r2SCAN with HSE06's opening gives amorphous SiO2/largely crystalline HfO2 with an oxide layer of Po, at 10.9×10¹⁴ cations/cm² (remark: a learned potential made the glass; this method failed its lab check) a calculated slab bandgap of 3.370 eV.
r2SCAN with HSE06's opening predicts that amorphous SiO2/predominantly crystalline HfO2 with an oxide layer of 50% beryllium and 50% magnesium at 10.9×10¹⁴ cations/cm² (remark: a learned potential made the glass; this method failed its lab check) has a calculated slab bandgap of 4.863 eV.
r2SCAN with HSE06's opening gives an a-SiO2/mostly crystalline HfO2 interface with a 50/50 Ca/La mixed-oxide layer (remark: a learned potential made the glass) a calculated slab bandgap of 4.967 eV.
r2SCAN with HSE06's opening gives amorphous SiO2/predominantly crystalline HfO2 with an oxide layer of 50% actinium and 50% cerium at 3.6×10¹⁴ cations/cm² (remark: a learned potential made the glass; this method failed its lab check) a calculated slab bandgap of 2.979 eV.
r2SCAN with HSE06's opening predicts that an a-SiO2/mostly crystalline HfO2 interface with a 50/50 Be/Tm mixed-oxide layer (remark: a learned potential made the glass; 4f levels left out) has a calculated slab bandgap of 5.011 eV.
r2SCAN with HSE06's opening predicts that an a-SiO2/mostly crystalline HfO2 interface with a 75/25 B/Sn mixed-oxide layer (remark: a learned potential made the glass) has a calculated slab bandgap of 4.228 eV.
r2SCAN with HSE06's opening gives an a-SiO2/mostly crystalline HfO2 interface with a 75/25 La/Nb mixed-oxide layer (remark: a learned potential made the glass) a calculated slab bandgap of 4.701 eV.
r2SCAN with HSE06's opening gives an a-SiO2/mostly crystalline HfO2 interface with a 75/25 P/Ba mixed-oxide layer (remark: a learned potential made the glass) a calculated slab bandgap of 4.891 eV.
r2SCAN with HSE06's opening predicts that an a-SiO2/mostly crystalline HfO2 interface with a 50/50 Dy/Nb mixed-oxide layer (remark: a learned potential made the glass; 4f levels left out) has a calculated slab bandgap of 4.315 eV.
r2SCAN with HSE06's opening predicts that an a-SiO2/mostly crystalline HfO2 interface with a 50/50 Ga/Tc mixed-oxide layer (remark: a learned potential made the glass) has a calculated slab bandgap of 2.083 eV.
r2SCAN with HSE06's opening predicts that a-SiO2/largely crystalline HfO2 with an oxide layer holding 10.9×10¹⁴ Nb cations per cm² (remark: a learned potential made the glass; this method failed its lab check) has a calculated slab bandgap of 4.011 eV.
r2SCAN with HSE06's opening predicts that a-SiO2/largely crystalline HfO2 with an oxide layer holding 10.9×10¹⁴ Gd cations per cm² (remark: a learned potential made the glass; this method failed its lab check; 4f levels left out) has a calculated slab bandgap of 4.870 eV.